Computed values

In₂O₃ in the amorphous phase, O atom (bonded to 4 In; 3.40 Å from the defect) at interstitial H (charge -1; as a hydroxyl; nearest metals In at 2.6 Å, In at 2.7 Å, In at 2.7 Å, In at 2.9 Å and In at 3.5 Å) / HSE06 on r2SCAN geometries (remark: such values missed their lab check; a learned potential made the glass; it may ionize in a larger cell; metals trap two of the electrons, and in HSE06 such forms are almost never as stable as charge +1; includes a lasting rearrangement of the glass) / quadrupole coupling C_Q of ¹⁷O: 3.02 MHz
(111) face of germanium with one hydrogen atom chemisorbed on each outermost atom, band of the rock of CH3 bonded to Si (mixed with the antisymmetric Si-C stretch of CH3 bonded to Si; the 2nd highest in wavenumber of 3 such; 2 modes per cell) at the reacting site after the step Ge-H* + SiMe3(NMe2) → Ge-SiMe3* + HNMe2, 1.2 nm² supercell / PBEsol (remark: not checked against measurements; the product may have lower forms) / infrared intensity (per cell, field normal to the surface): 0.0 km/mol
ordered Mg₀.₅Zn₀.₅Se [P-4m2, No. 115], W substituting for Mg (WMg), atomically ordered alloy / HSE06 / distance from the W atom to its nearest neighbour, Se (charge 0): 2.52 Å / displacement of the W atom from the lattice site (charge 0): 0.27 Å
ZnF₂(110) facet, reaction Zn* + 2 F* + iPrOH(g) → Zn vacancy + ZnF(OiPr)(g) + HF(g) at a top Zn atom (originally bonded to 5 F), surface unit cell of 1.65 nm² / rev-vdW-DF2//r2SCAN+rVV10 (remark: r2SCAN+rVV10 missed its lab check on which materials etch) / overall reaction energy per atom removed: 3.35 eV
C-type Y₂O₃, defect pair of an O vacancy and Si substituting for Y (VO–SiY), charge -1, on the Y site with 6 O at 2.25 to 2.33 Å, atom: Y with 5 O at 2.14 to 2.38 Å, 2.4 Å from the defect / PBEsol ΔSCF on r2SCAN geometries (remark: such values missed their lab check, which had only other elements) / core-level Y 3d binding-energy shift (relative to the same site in the perfect crystal): -0.44 eV / core-level Y 3d binding-energy shift (relative to the mean over Y's sites in the perfect crystal): -0.47 eV
monoclinic HfO2 [P21/c], Ti on Hf's site next to interstitial Li, charge 0, spin 1/2, about C1 symmetry, nucleus: Li with 5 O at 1.86 to 2.10 Å, 1 Ti at 2.31 Å and 1 Hf at 2.66 Å, part of the defect, 2.31 Å from the atom with the most spin / DD-PBE0 on HSE06 geometries / isotropic ⁷Li hyperfine coupling a: 12.4 MHz / axial ⁷Li hyperfine coupling b (A∥ = a + 2b): 3.54 MHz / quadrupole coupling eQVzz/h of ⁷Li: -0.21 MHz / net spin on the atom (in its Voronoi cell): 0.033 electrons
bond cleavage in Mo(NH₂)I₄* yielding Mo(NH)I₄* and H* on the Mo/N-terminated (001) facet of β-phase Mo₂N / RPBE//rev-vdW-DF2 (remark: this method puts whole depositions too far uphill; close to its periodic image, so may depend on the cell's size; a pose with a barely broken bond is lower) / reaction energy (each species adsorbed separately): 0.33 eV
HfF₄(100) facet, ligand transfer F* + BCl3 → Cl* + BFCl2, which hands Cl to a top Hf atom (originally bonded to 6 F; already with 2 Cl in place of as many F), surface unit cell of 1.52 nm² / RPBE//r2SCAN+rVV10 (remark: not checked against measurements) / adsorption energy before reaction (negative if bound): 0.25 eV
gas-phase protolysis Ti(N(CH3)2)3Cp + HCOOH → Ti(N(CH3)2)3(HCOO) + CpH / transition-state theory with Eckart tunneling on ωB97M-V//ωB97X-D3(BJ) (remark: this method missed its lab check on rates; part of the path wasn't followed, so the barrier may be higher) / log10 of the rate constant in cm³ molecule⁻¹ s⁻¹ (100 °C, high-pressure limit): -25.7 / log10 of the rate constant in cm³ molecule⁻¹ s⁻¹ (200 °C, high-pressure limit): -23.6 / log10 of the rate constant in cm³ molecule⁻¹ s⁻¹ (300 °C, high-pressure limit): -22.1 / log10 of the rate constant in cm³ molecule⁻¹ s⁻¹ (400 °C, high-pressure limit): -21.1
4H-SiC, defect pair of a C self-interstitial and a C-on-Si antisite (Cᵢ–C_Si), 4H polytype, charge +1, spin 1/2, on the quasi-cubic site of Si, about Cs symmetry, nucleus: Si with 4 C at 1.86 to 1.89 Å, 2.6 Å from the atom with the most spin, mean of 2 alike / r2SCAN on HSE06 geometries / net spin on the atom (in its Voronoi cell): 0.026 electrons
CH2CH(CH2)O adsorbed on Rh(100) / rev-vdW-DF2 / shortest bond from adsorbate C to surface Rh: 2.08 Å / shortest bond from adsorbate O to surface Rh: 2.08 Å / longest C-H bond length within the adsorbate: 1.11 Å / C-C bond length within the adsorbate: 1.52 Å / C-O bond length within the adsorbate: 1.46 Å
gaseous InO2, name: indium dioxide / binary-encounter-Bethe (BEB) theory on G0W0 levels//ωB97X-D3(BJ) (remark: not checked against measurements) / electron-impact ionization rate coefficient (Maxwellian electrons, kT = 2 eV): 2.1e-16 m³/s / electron-impact ionization rate coefficient (Maxwellian electrons, kT = 3 eV): 1.6e-15 m³/s / electron-impact ionization rate coefficient (Maxwellian electrons, kT = 5 eV): 1e-14 m³/s / electron-impact ionization rate coefficient (Maxwellian electrons, kT = 10 eV): 5e-14 m³/s
gas-phase abstraction Ti(N(CH3)2)2Cl2 + H → Ti(N(CH3)2)2Cl + HCl / PW6B95-D3(BJ)//ωB97X-D3(BJ) (remark: the same calculation in ωB97M-V missed its lab check on activation energies; a lower saddle may exist) / activation enthalpy at 298 K (from separated reactants, doublet path): 41.0 kJ/mol
non-crystalline Ga-Zn oxide of metal composition Ga:Zn = 5:1, O atom (bonded to 1 Ga and 2 Zn; 3.35 Å from the defect) at interstitial H (charge +1; as a hydroxyl; nearest metals Ga at 2.3 Å, Ga at 2.5 Å, Zn at 2.6 Å, Ga at 2.6 Å and Zn at 3.1 Å) / r2SCAN (remark: not checked against measurements; a learned potential made the glass; without the cell's charged background, about 0.2 eV higher per unit of positive charge; with the core hole its sign may differ) / initial-state O 1s binding-energy shift (relative to its element's mean in the defect-free film): -0.08 eV / initial-state O 1s binding-energy shift (relative to the same atom without the defect): 0.32 eV
amorphous In-Ga-Zn oxide (In:Ga:Zn = 1:4:1), Ga atom (bonded to 5 O at 1.83 to 2.17 Å) (the lower in coupling of 2 such), defect-free, quenched sample 7 / r2SCAN with semicore states (remark: such values missed their lab check; a learned potential made the glass) / quadrupole coupling C_Q of ⁷¹Ga: 18.6 MHz
HfZrO4 [P21], Br on O's site, an ordered alloy, on the 2a site with 2 Zr + 1 Hf + 1 O neighbours at a mean 2.21 Å / HSE06 (remark: this charge state isn't settled) / distance from the Br atom to its nearest neighbour, Zr (charge -2): 2.51 Å / displacement of the Br atom from the lattice site (charge -2): 0.29 Å / distance from the Br atom to its nearest neighbour, Zr (charge -3): 2.49 Å / displacement of the Br atom from the lattice site (charge -3): 0.28 Å